Simulation summary

formula & space group & system & method & surface energy [J m⁻²] \\
\hline
(0 1 0) orthorhombic Cs-Pt-Au compound Cs2PtAu2 surface & Cmce & - & r2SCAN+rVV10 & 0.3 \\
(2 2 1) cubic Pt-Zn compound PtZn3 surface & Pm-3n & - & r²SCAN & 1.3 \\
(01-18) rhombohedral GeSi3 surface & R-3m & - & r2SCAN+rVV10 & 1.5 \\
RbHf2Ta5Bi & P4/nmm & (001) surface & r2SCAN+rVV10 & 0.2 \\
(1 1 1) cubic W3Rh2SiC surface & Fd-3m & - & r²SCAN & 2.5 \\
(1 1 2) tetragonal Ni-Ir compound NiIr3 surface & I4/mmm & - & r²SCAN & 2.4 \\
monoclinic yttrium molybdenum nitride (YMoN3) & C2/c & (1 0 0) slab & r²SCAN & 1.6 \\
(1 1 2) tetragonal CsScReIr4Ge2 surface & P4/mmm & - & r²SCAN & 1.2 \\
(2 0 -1) monoclinic Ga19Sn5SbO40 surface & Cm & - & r²SCAN & 0.8 \\
SnSe2 & P-1 & (01-2) surface & r2SCAN+rVV10 & 0.2 \\
trigonal barium gold antimonide (Ba13Au14Sb14) & P-3 & (0001) slab & r²SCAN & 0.7 \\
monoclinic titanium oxide (Ti8O15) & C2/m & (0 0 1) slab & r²SCAN & 0.6 \\
rhombohedral magnesium tungsten oxide (MgW6O12) & R-3 & (4-1-32) slab & r²SCAN & 1.6 \\
(1 1 0) cubic Mn-Rh-Ga compound MnRh4Ga3 surface & Fd-3m & - & r²SCAN & 1.8 \\
(1 0 1) tetragonal La-Pd-Ga compound LaPdGa6 surface & P4/mmm & - & r²SCAN & 1.1 \\
CsIn3Br6 & Pnnm & (100) surface & r2SCAN+rVV10 & 0.2 \\